Formula; Space group; Case; Method; Remark; Result
trigonal Al9NiPt5; P3m1, #156; neutral Va_Al (site 4 of 9), 45 atoms per supercell; vdW-DF-C09; doubtful; density of states within about 0.4 eV of the Fermi level 0.247 states/eV per atom
rhombohedral Hf2MgC; R3m, #160; -; PET-MAD-S 1.6 (machine-learned potential); -; "elastic constant C44 28.96 GPa; Poisson's ratio (Hill average) 0.249; longitudinal speed of sound in a polycrystal 4.094 km/s; transverse speed of sound in a polycrystal 2.367 km/s; elastic Debye temperature 298.4 K"
rhombohedral CdK2Rb2P2(11-20); R-3m, #166; t_film = 14.5 Å; r2SCAN; -; electron affinity 1.99 eV
trigonal Al2WTi3C2; P3m1, #156; -; PBEsol; -; "density of states within about 0.2 eV of the Fermi level 0.355 states/eV per atom; shear modulus (Hill average) 128.6 GPa; Young's modulus (Hill average) 306.9 GPa; elastic constant C11 341.6 GPa; elastic constant C12 78.10 GPa; elastic constant C13 88.64 GPa"
trigonal SnHgS; P3m1, #156; -; r2SCAN; -; formation energy -0.23 eV/atom
L12 InNi3; -; Sc_Ni, 1 out of 24; PBEsol; -; "density of states within about 0.4 eV of the Fermi level 1.166 states/eV per atom; spin polarisation near the Fermi level -8.18 %; net spin moment of the cell 1.541 μB; largest spin moment on one atom 0.163 μB"
orthorhombic AlIn6Sb7; Imm2, #44; neutral Va_In (site 2 of 3), 28 atoms per supercell; r2SCAN; -; "mean outward shift of the defect site's first shell of neighbours -0.366 Å; largest shift of a host atom 0.514 Å"
Sc5BiSe4; Immm; neutral Se vacancy (site 2 of 2), 30-atom cell; HSE06; -; density of states within about 0.4 eV of the Fermi level 0.468 states/eV per atom
orthorhombic NiCa2(010); Pnma, #62; t_film = 9.9 Å; LDA; doubtful: it includes the strain energy of another functional's geometry; surface energy 0.85 J/m2
monoclinic Ga2Se5; C2/m, #12; two-dimensional structure, thickness 1 layer; HSE06+D3; -; computed smallest direct gap 2.549 eV
orthorhombic Sn2Al2La3(010); Immm, #71; t_film = 4.6 Å; PBEsol; -; work function 3.21 eV
CaPt7Bi2P2; I4/mmm; Ni substituting for Pt (12-fold site), 1 in 14; PET-OMat-S (machine-learned potential); -; substitution energy 0.96 eV